Simulation summary

HfVO4 (space group P-421m) (on the lattice of HfNbO4) was studied in LDA+U, where its magnetic moment equals 0.2 μB per atom. Ag₃Ti (space group P4/nmm) was studied in PET-MAD-S 1.6 (machine-learned potential), where its elastic constant C44 equals 56.58 GPa, its Poisson's ratio (Hill average) equals 0.323, its longitudinal speed of sound in a polycrystal equals 4.112 km/s, its transverse speed of sound in a polycrystal equals 2.105 km/s and its elastic Debye temperature equals 271.6 K.